Calculated properties

FePtPd2 [P3m1], spins tetrahedral; optB86b-vdW; theoretical E_gap: 0.00 eV
Co5Si6 [Immm]; r2SCAN; V/N: 11.0 Å³/atom
Ag4SbBi [F-43m]; PBEsol; D(E) averaged from about 0.2 eV below to about 0.2 eV above E_F: 0.335 states/eV per atom
Pt4Al [I4/m]; PBEsol; V/N: 14.8 Å³/atom
Y2TaCo2 [Immm], +3% biaxial strain in the (001) plane; r2SCAN (remark: doubtful); lattice parameter a: 3.925 angstrom; mean NN distance: 2.680 angstrom; shortest bond length from Ta to its first coordination sphere: 2.488 angstrom; largest Ta–ligand distance in the first coordination shell: 2.488 angstrom
LiLa2FeO6 [R-3], -1.5% uniaxial strain along [0001]; PBEsol+SOC (remark: not the ground state); harmonic mean of the directional hole effective masses: 1.241 m_0; max. atomic spin moment m_s: 2.272 μB; magnitude of the largest atomic orbital magnetic moment: 0.001 μB
GePbC [I41md]; r2SCAN; D(E) averaged from about 0.2 eV below to about 0.2 eV above E_F: 0.477 states/eV per atom
Nb5CN4 [R-3m], at 10 GPa; LDA; D(E) averaged from about 0.2 eV below to about 0.2 eV above E_F: 0.413 states/eV per atom